At the r²SCAN level, Mn<sub>3</sub>CrSe<sub>6</sub> (R-3) shows a plasma frequency of 1.90 eV, a root-mean-square Fermi velocity of 2.92 ×10⁵ m/s, a ρ·λ of 43.4 ×10⁻¹⁶ Ω m², a smallest principal plasma frequency of 1.74 eV, a maximum Drude plasma frequency of 2.19 eV and an electrical resistivity times electron mean free path (ρ·λ) for transport along the best axis of 33.3 ×10⁻¹⁶ Ω m².
According to r²SCAN, YMgSn (P-62m) has a plasma frequency of 1.87 eV, a root-mean-square Fermi velocity of 2.64 ×10⁵ m/s, a ρ·λ of 42.0 ×10⁻¹⁶ Ω m², a smallest principal plasma frequency of 1.66 eV, a maximum Drude plasma frequency of 2.24 eV and an electrical resistivity times electron mean free path (ρ·λ) for transport along the best axis of 32.6 ×10⁻¹⁶ Ω m².
According to r²SCAN, MgSc<sub>4</sub>Se<sub>5</sub> (I4/m) has a plasma frequency of 3.97 eV, a root-mean-square Fermi velocity of 4.75 ×10⁵ m/s, a ρ·λ of 16.1 ×10⁻¹⁶ Ω m², a smallest principal plasma frequency of 3.44 eV, a maximum Drude plasma frequency of 4.86 eV and an electrical resistivity times electron mean free path (ρ·λ) for transport along the best axis of 12.1 ×10⁻¹⁶ Ω m².
At the r²SCAN level, Ca<sub>3</sub>InH<sub>2</sub> (Cmcm) shows a plasma frequency of 2.05 eV, a root-mean-square Fermi velocity of 3.20 ×10⁵ m/s, a ρ·λ of 41.5 ×10⁻¹⁶ Ω m², a smallest principal plasma frequency of 1.38 eV, a maximum Drude plasma frequency of 2.82 eV and an electrical resistivity times electron mean free path (ρ·λ) for transport along the best axis of 23.7 ×10⁻¹⁶ Ω m².
According to r²SCAN, Ta<sub>2</sub>AuZn (P4mm) has a plasma frequency of 5.68 eV, a root-mean-square Fermi velocity of 6.03 ×10⁵ m/s, a ρ·λ of 9.96 ×10⁻¹⁶ Ω m², a smallest principal plasma frequency of 5.04 eV, a maximum Drude plasma frequency of 5.97 eV and an electrical resistivity times electron mean free path (ρ·λ) for transport along the best axis of 8.52 ×10⁻¹⁶ Ω m².
At the r²SCAN level, CaAg<sub>4</sub>Al<sub>8</sub> (I4/mmm) shows a plasma frequency of 4.49 eV, a root-mean-square Fermi velocity of 7.57 ×10⁵ m/s, a ρ·λ of 20.0 ×10⁻¹⁶ Ω m², a smallest principal plasma frequency of 4.45 eV, a maximum Drude plasma frequency of 4.58 eV and an electrical resistivity times electron mean free path (ρ·λ) for transport along the best axis of 19.0 ×10⁻¹⁶ Ω m².
At the r²SCAN level, Mg<sub>2</sub>RhAu<sub>6</sub> (C2/m) shows a plasma frequency of 5.58 eV, a root-mean-square Fermi velocity of 7.72 ×10⁵ m/s, a ρ·λ of 13.0 ×10⁻¹⁶ Ω m², a smallest principal plasma frequency of 5.02 eV, a maximum Drude plasma frequency of 6.00 eV and an electrical resistivity times electron mean free path (ρ·λ) for transport along the best axis of 11.3 ×10⁻¹⁶ Ω m².
According to r2SCAN+rVV10, La4GeS3 (R-3m) has a plasma frequency of 3.01 eV, a root-mean-square Fermi velocity of 5.35 ×10⁵ m/s, a ρ·λ of 30.6 ×10⁻¹⁶ Ω m², a smallest principal plasma frequency of 2.42 eV, a maximum Drude plasma frequency of 3.26 eV and an electrical resistivity times electron mean free path (ρ·λ) for transport along the best axis of 25.7 ×10⁻¹⁶ Ω m².
At the r²SCAN level, Ti<sub>5</sub>WRu<sub>6</sub> (Immm) shows a plasma frequency of 3.67 eV, a root-mean-square Fermi velocity of 4.27 ×10⁵ m/s, a ρ·λ of 16.8 ×10⁻¹⁶ Ω m², a smallest principal plasma frequency of 3.43 eV, a maximum Drude plasma frequency of 3.97 eV and an electrical resistivity times electron mean free path (ρ·λ) for transport along the best axis of 13.7 ×10⁻¹⁶ Ω m².
At the r²SCAN level, MgPd<sub>8</sub>Te<sub>2</sub> (P-1) shows a plasma frequency of 3.41 eV, a root-mean-square Fermi velocity of 4.38 ×10⁵ m/s, a ρ·λ of 20.3 ×10⁻¹⁶ Ω m², a smallest principal plasma frequency of 2.85 eV, a maximum Drude plasma frequency of 4.06 eV and an electrical resistivity times electron mean free path (ρ·λ) for transport along the best axis of 15.2 ×10⁻¹⁶ Ω m².
According to r²SCAN, TiBiSb (Fmmm) has a plasma frequency of 1.87 eV, a root-mean-square Fermi velocity of 3.28 ×10⁵ m/s, a ρ·λ of 49.8 ×10⁻¹⁶ Ω m², a smallest principal plasma frequency of 1.70 eV, a maximum Drude plasma frequency of 2.12 eV and an electrical resistivity times electron mean free path (ρ·λ) for transport along the best axis of 40.7 ×10⁻¹⁶ Ω m².
At the r²SCAN level, Y<sub>2</sub>Pd<sub>3</sub>AgGe<sub>4</sub> (P-4m2) shows a plasma frequency of 5.22 eV, a root-mean-square Fermi velocity of 7.18 ×10⁵ m/s, a ρ·λ of 13.4 ×10⁻¹⁶ Ω m², a smallest principal plasma frequency of 4.76 eV, a maximum Drude plasma frequency of 5.43 eV and an electrical resistivity times electron mean free path (ρ·λ) for transport along the best axis of 12.3 ×10⁻¹⁶ Ω m².
At the r²SCAN level, Ti<sub>5</sub>Ru<sub>6</sub>Al (Immm) shows a plasma frequency of 3.70 eV, a root-mean-square Fermi velocity of 5.85 ×10⁵ m/s, a ρ·λ of 22.1 ×10⁻¹⁶ Ω m², a smallest principal plasma frequency of 3.43 eV, a maximum Drude plasma frequency of 4.01 eV and an electrical resistivity times electron mean free path (ρ·λ) for transport along the best axis of 18.9 ×10⁻¹⁶ Ω m².
At the r²SCAN level, CrPd2Ag (P4/mmm) shows a plasma frequency of 4.66 eV, a root-mean-square Fermi velocity of 4.63 ×10⁵ m/s, a ρ·λ of 11.4 ×10⁻¹⁶ Ω m², a smallest principal plasma frequency of 4.41 eV, a maximum Drude plasma frequency of 4.78 eV and an electrical resistivity times electron mean free path (ρ·λ) for transport along the best axis of 10.7 ×10⁻¹⁶ Ω m².
According to r²SCAN, La<sub>9</sub>Co<sub>2</sub>In<sub>3</sub> (P-3m1) has a plasma frequency of 2.13 eV, a root-mean-square Fermi velocity of 2.58 ×10⁵ m/s, a ρ·λ of 30.2 ×10⁻¹⁶ Ω m², a smallest principal plasma frequency of 2.13 eV, a maximum Drude plasma frequency of 2.14 eV and an electrical resistivity times electron mean free path (ρ·λ) for transport along the best axis of 29.8 ×10⁻¹⁶ Ω m².
According to r²SCAN, La<sub>2</sub>RhPt (P2<sub>1</sub>/m) has a plasma frequency of 4.37 eV, a root-mean-square Fermi velocity of 5.82 ×10⁵ m/s, a ρ·λ of 15.6 ×10⁻¹⁶ Ω m², a smallest principal plasma frequency of 3.89 eV, a maximum Drude plasma frequency of 4.73 eV and an electrical resistivity times electron mean free path (ρ·λ) for transport along the best axis of 13.5 ×10⁻¹⁶ Ω m².
According to r²SCAN, Hf<sub>8</sub>C<sub>3</sub>N<sub>2</sub> (C2/m) has a plasma frequency of 2.96 eV, a root-mean-square Fermi velocity of 3.64 ×10⁵ m/s, a ρ·λ of 21.6 ×10⁻¹⁶ Ω m², a smallest principal plasma frequency of 2.55 eV, a maximum Drude plasma frequency of 3.39 eV and an electrical resistivity times electron mean free path (ρ·λ) for transport along the best axis of 17.2 ×10⁻¹⁶ Ω m².
At the r²SCAN level, Y<sub>6</sub>Mg<sub>23</sub>Au (Fm-3m) shows a plasma frequency of 2.35 eV, a root-mean-square Fermi velocity of 2.55 ×10⁵ m/s and a ρ·λ of 25.8 ×10⁻¹⁶ Ω m².
According to r²SCAN, Sc<sub>3</sub>Ni<sub>2</sub>Ag<sub>3</sub> (P-62m) has a plasma frequency of 3.84 eV, a root-mean-square Fermi velocity of 3.40 ×10⁵ m/s, a ρ·λ of 12.9 ×10⁻¹⁶ Ω m², a smallest principal plasma frequency of 3.68 eV, a maximum Drude plasma frequency of 4.13 eV and an electrical resistivity times electron mean free path (ρ·λ) for transport along the best axis of 12.2 ×10⁻¹⁶ Ω m².
According to r²SCAN, Pd6AgGe (P4/mmm) has a plasma frequency of 4.70 eV, a root-mean-square Fermi velocity of 4.59 ×10⁵ m/s, a ρ·λ of 11.1 ×10⁻¹⁶ Ω m², a smallest principal plasma frequency of 4.41 eV, a maximum Drude plasma frequency of 5.24 eV and an electrical resistivity times electron mean free path (ρ·λ) for transport along the best axis of 9.02 ×10⁻¹⁶ Ω m².
At the r²SCAN level, MgPd<sub>7</sub>Si<sub>2</sub> (I4/mmm) shows a plasma frequency of 4.21 eV, a root-mean-square Fermi velocity of 6.71 ×10⁵ m/s, a ρ·λ of 19.5 ×10⁻¹⁶ Ω m², a smallest principal plasma frequency of 4.19 eV, a maximum Drude plasma frequency of 4.26 eV and an electrical resistivity times electron mean free path (ρ·λ) for transport along the best axis of 18.1 ×10⁻¹⁶ Ω m².
At the r²SCAN level, Ag<sub>3</sub>ZnGa (C2/m) shows a plasma frequency of 5.93 eV, a root-mean-square Fermi velocity of 9.23 ×10⁵ m/s, a ρ·λ of 13.7 ×10⁻¹⁶ Ω m², a smallest principal plasma frequency of 5.57 eV, a maximum Drude plasma frequency of 6.50 eV and an electrical resistivity times electron mean free path (ρ·λ) for transport along the best axis of 11.6 ×10⁻¹⁶ Ω m².
At the r²SCAN level, BaOs<sub>4</sub>Sb<sub>12</sub> (Im-3) shows a plasma frequency of 1.91 eV, a root-mean-square Fermi velocity of 2.22 ×10⁵ m/s and a ρ·λ of 35.7 ×10⁻¹⁶ Ω m².
At the r²SCAN level, YMgGe (I4/mmm) shows a plasma frequency of 2.98 eV, a root-mean-square Fermi velocity of 4.63 ×10⁵ m/s, a ρ·λ of 27.1 ×10⁻¹⁶ Ω m², a smallest principal plasma frequency of 2.09 eV, a maximum Drude plasma frequency of 3.33 eV and an electrical resistivity times electron mean free path (ρ·λ) for transport along the best axis of 22.1 ×10⁻¹⁶ Ω m².